DFT-r2SCAN predicts that orthorhombic Tc2Si (space group Pnma) has a theoretical density of 8.96 g/cc, an E_hull (compound itself excluded from the hull) of 154 meV/atom, a cohesive energy of 6.00 eV/atom and an electronic DOS g(E_F) of 0.78 per eV per atom.